First-principles data

Calculations on interstitial H in amorphous InGaZnO4 (168-atom sample no. 3, Fermi level at the conduction band minimum, against ½H2) with r2SCAN meta-GGA (remark: a learned potential made the glass; not checked against measurements) yield a formation energy at the most stable site (charge +1) of -1.41 eV and a formation energy at the most stable site (charge -1, counting only the hydride at -1) of 0.63 eV.

Calculations on an N atom (in a molecule with no bond to the surface; bonded to H and 2 C; donating an H bond to O) of intact adsorbed imidazole on amorphous SiO$_{2}$ surface with Si-CH$_{3}$ species at an areal density of 4.1 nm⁻² (surface coverage 0.69 nm⁻²) with HSE06 ΔSCF on r2SCAN+rVV10 geometries (remark: its lab check passed, but had no case like this; one small patch, and a learned potential made the glass) yield a core-level N 1s binding energy (from the vacuum level of the adsorbate-free surface, calibrated to one measured line) of 405.12 eV.

Calculations on tetrakis(dimethylamido)hafnium adsorbed on a full inhibitor layer of CF3COOH (bound by CF3COOH + OH* → C2O2F3* + H2O; 4.2 per nm²), less one molecule per cell, on amorphous HfO$_{2}$ with 6.7 OH per 100 Å² of surface (surface cell area 1.19 nm², p = 10 Pa) with transition-state theory on HSE06-D3(BJ)//r2SCAN+rVV10 (remark: not checked against measurements; one patch of a glass that a learned potential made; with estimated vibrations) yield a log10 of the equilibrium fractional coverage by the intact molecule, ignoring reactions (250 °C) of -7.7.